Pt(100) [Fm-3m]/SiB3(100) [Imma] / r2SCAN+rVV10 (remark: this method failed a lab check: work of separation) / interface separation energy: 4.82 J/m^2
Fm-3m NaF(100) on Fm-3m CaF2(110), fit 2 / r2SCAN+rVV10 / interface separation energy: 0.508 J/m^2 / shortest distance across the interface: 2.34 Å / interface dipole Δ: -0.0970 eV
PtCoO2(0001) [R-3m]/LaZn5(0001) [P6/mmm], coincidence cell 2 / r2SCAN+rVV10 / interface separation energy: 5.56 J/m^2 / shortest distance across the interface: 2.54 Å / contact potential difference: 0.939 eV
K(110) [Im-3m]/Ta2C(0001) [P-3m1] / r2SCAN+rVV10 / interface separation energy: 1.21 J/m^2 / shortest distance across the interface: 3.23 Å / contact potential difference: -2.62 eV